Computed values

- HfTa3CN2 in Imm2: PBEsol E_f -1.09 eV atom⁻¹
- Ba3Ag2Sb4 in C2/m, +1.5% shear strain between [001] and [010]: HSE06 strain energy per atom 0.335 meV atom⁻¹, shear component of the stress tensor 0.204 GPa